| compound | symmetry | functional | noncollinear stabilization energy relative to the most stable collinear configuration [meV per magnetic atom] | frozen-geometry noncollinear (NCL) energy gain [meV per magnetic atom] | energy lowering from the most stable planar or collinear to a non-coplanar spin structure [meV per magnetic atom] | stabilization energy of the most stable spin configuration found, collinear or not, relative to the trial's own configuration [meV per magnetic atom] | net moment per magnetic atom from an unconstrained noncollinear calculation [Bohr magnetons] | magnetisation μ₀M with spins free to rotate [T] |
|---|---|---|---|---|---|---|---|---|
| LiCoMnO$_4$ | Imma, No. 74 | r²SCAN | 0.0 | 0.0 | 0.0 | 0.0 | 0.00 | 0.00 |
| Ca$_2$MnIr$_3$ | R$\bar{3}$m, No. 166 | r²SCAN | 0.0 | 8.0 | 0.0 | 0.0 | 0.00 | 0.00 |